Calculated properties

| Crystal | System | Theory | Remark | Reaction enthalpy at 298 K [eV] |
|---|---|---|---|---|
| the reaction RhCp(CO)2(g) + 29/2 O3(g) → Rh(s) + 7 CO2(g) + 29/2 O2(g) + 5/2 H2O(g) | - | ωB97M(2) with measured sublimation enthalpies | the same calculation in ωB97M-V missed its lab check | -59.26 |
| the reaction 5 MoOCl4(g) + 32 SiHCl3(g) → Mo5Si3(s) + 29 SiCl4(g) + 11 H2(g) + 5 H2O(g) | - | CCSD(T) with measured sublimation enthalpies and rev-vdW-DF2's formation energy of the solid | - | -22.81 |
| reaction Ni(acac)2(g) + 5 Al(CH3)3(g) + 2 H2(g) → NiAl3(s) + 2 AlH2(acac)(g) + 15 CH3(g) | acac: acetylacetonate | ωB97M-V with measured sublimation enthalpies and rev-vdW-DF2's formation energy of the solid | this method missed its lab check | 21.61 |
| the reaction Mo((CH3)3CN)2(N(CH3)2)2(g) + 2 SiH2Cl2(g) → MoSi2(s) + 2 CH3C(CH2)CH3(g) + 2 CH3NCH2(g) + 2 H2(g) + N2(g) + 4 HCl(g) | - | ωB97M-V with measured sublimation enthalpies and rev-vdW-DF2's formation energy of the solid | this method missed its lab check | 3.15 |
| reaction 2 Ni(iPr-dad)2(g) + 9/2 [AlH(CH3)2]2(g) → Ni2Al3(s) + 6 AlH2(CH3)(g) + 12 CH3CCH(g) + 8 HCN(g) + 41/2 H2(g) | iPr-dad: 1,4-diisopropyl-1,4-diazabutadiene | ωB97M-V with measured sublimation enthalpies and rev-vdW-DF2's formation energy of the solid | this method missed its lab check | 42.69 |
| net reaction WF$_6$(gas) + 3 HCOOH(gas) → W(solid) + 3 CO$_2$(gas) + 6 HF(gas) | - | ωB97M(2) with measured sublimation enthalpies | the same calculation in ωB97M-V missed its lab check | 1.76 |
| reaction Sc(Me-amd)Cp2(g) + SiH4(g) → ScSi(s) + 5/2 CpH(g) + 3/2 HCN(g) + 13/4 H2(g) + 1/4 N2(g) | Me-amd: N,N'-dimethylacetamidinate | ωB97M-V with measured sublimation enthalpies and rev-vdW-DF2's formation energy of the solid | this method missed its lab check | 5.18 |
| the reaction 21 AlH3(N(CH3)3)(g) + 2 RhF6(g) → Rh2Al9(s) + 12 AlF(g) + 21 N(CH3)3(g) + 63/2 H2(g) | - | CCSD(T) with measured sublimation enthalpies and rev-vdW-DF2's formation energy of the solid | - | -23.38 |
| the reaction 1/2 [Cu(Me-amd)]2(g) → Cu(s) + CH3CHNCH3(g) + HCN(g) + 1/2 H2(g) | Me-amd: N,N'-dimethylacetamidinate | CCSD(T) with measured sublimation enthalpies | - | 1.34 |
| reaction 3 Rh(acac)3(g) + 4 SiH3CH3(g) → Rh3Si4(s) + 9 CH3CCH(g) + 4 CH2CO(g) + 14 CO(g) + 43/2 H2(g) | acac: acetylacetonate | ωB97M(2) with measured sublimation enthalpies and rev-vdW-DF2's formation energy of the solid | the same calculation in ωB97M-V missed its lab check | 30.81 |
| reaction 2 Ni(CH2CHCH2)Cp(g) + 2 SiH3Cl(g) → Ni2Si(s) + 2 CpH(g) + 2 CH3CHCH2(g) + SiCl2(g) + H2(g) | - | ωB97M(2) with measured sublimation enthalpies and rev-vdW-DF2's formation energy of the solid | the same calculation in ωB97M-V missed its lab check | 0.50 |
| reaction Ni(tmeda)Cl2(g) + 1/2 CH3OH(g) → Ni(s) + tmeda(g) + 1/2 CO(g) + 2 HCl(g) | tmeda: tetramethylethylenediamine | ωB97M(2) with measured sublimation enthalpies | the same calculation in ωB97M-V missed its lab check | 1.94 |
| reaction Ir(MeCp)(cod)(g) + 9/2 CH3OH(g) → Ir(s) + 7 C2H4(g) + 9/2 HCHO(g) | cod: 1,5-cyclooctadiene | ωB97M-V with measured sublimation enthalpies | this method missed its lab check | 6.42 |
| reaction Ru(acac)2(CO)2(g) + 6 AlH3(N(CH3)3)(g) → RuAl6(s) + 2 CH3CCC(CH3)O(g) + 6 N(CH3)3(g) + 2 CO(g) + 8 H2(g) + 2 H2O(g) | acac: acetylacetonate | ωB97M(2) with measured sublimation enthalpies and rev-vdW-DF2's formation energy of the solid | the same calculation in ωB97M-V missed its lab check | 3.93 |
| conversion of 5 TiF$_4$ and 13 SiH$_3$N(CH$_3$)$_2$ gas molecules into one formula unit of solid Ti$_5$Si$_3$ plus 13 CH$_3$NCH$_2$, 10 SiF$_2$ and 26 H$_2$ in the gas phase | - | ωB97M(2) with measured sublimation enthalpies and rev-vdW-DF2's formation energy of the solid | the same calculation in ωB97M-V missed its lab check | 26.16 |
| reaction Al(CH3CH(CH2)CH3)3(g) + Ru(EtCp)2(g) → RuAl(s) + 3 CH3C(CH2)CH3(g) + 14/3 CH3CCH(g) + 7/6 H2(g) | - | ωB97M-V with measured sublimation enthalpies and rev-vdW-DF2's formation energy of the solid | this method missed its lab check | 8.65 |
| reaction Ti(CH3)2Cp2(g) + 18 SiH2Cl2(g) → TiSi2(s) + 16 SiCl2(g) + 12 CH4(g) + 4 HCl(g) | - | ωB97M(2) with measured sublimation enthalpies and rev-vdW-DF2's formation energy of the solid | the same calculation in ωB97M-V missed its lab check | 15.19 |
| reaction TaCp(CO)4(g) + 2 SiH4(g) → TaSi2(s) + 5/2 C2H4(g) + 4 CO(g) + 3/2 H2(g) | - | ωB97M(2) with measured sublimation enthalpies and rev-vdW-DF2's formation energy of the solid | the same calculation in ωB97M-V missed its lab check | 1.18 |
| reaction 31 Ni(EtCp)2(g) + 12 SiHCl3(g) + 167 H2(g) → Ni31Si12(s) + 217 C2H4(g) + 36 HCl(g) | - | ωB97M(2) with measured sublimation enthalpies and rev-vdW-DF2's formation energy of the solid | the same calculation in ωB97M-V missed its lab check | 82.94 |
| reaction MoO2(acac)2(g) + 3/4 Al(CH3)3(g) → Mo(s) + 3/4 Al(acac)(CH3)2(g) + 1/2 CH2CCHCCH(g) + 9/2 HCHO(g) | acac: acetylacetonate | ωB97M(2) with measured sublimation enthalpies | the same calculation in ωB97M-V missed its lab check | 5.85 |
| reaction Co(Me-amd)2(g) + 6 SiH2Cl2(g) → CoSi2(s) + 4 SiHCl3(g) + 2 C2H2(g) + 4 HCN(g) + 9 H2(g) | Me-amd: N,N'-dimethylacetamidinate | ωB97M(2) with measured sublimation enthalpies and rev-vdW-DF2's formation energy of the solid | the same calculation in ωB97M-V missed its lab check | 7.18 |
| reaction Ru(hfac)2(CO)2(g) + 5/3 O3(g) → Ru(s) + 2 CF3CHO(g) + 3 CF2O(g) + CO2(g) + 4 CO(g) | hfac: hexafluoroacetylacetonate | ωB97M(2) with measured sublimation enthalpies | the same calculation in ωB97M-V missed its lab check | -9.38 |
| WSi$_2$ deposition via W(C$_6$H$_6$)$_2$(g) + 2 SiHCl$_3$(g) + 2 H$_2$(g) → WSi$_2$(s) + 2 C$_6$H$_6$(g) + 6 HCl(g) | - | CCSD(T) with measured sublimation enthalpies and rev-vdW-DF2's formation energy of the solid | - | 1.03 |
| reaction Ti(CH3)2Cp2(g) + 17 AlH(CH3)2(g) → Al3Ti(s) + 2 AlCp(g) + 12 Al(CH3)3(g) + 17/2 H2(g) | - | CCSD(T) with measured sublimation enthalpies and rev-vdW-DF2's formation energy of the solid | - | -5.61 |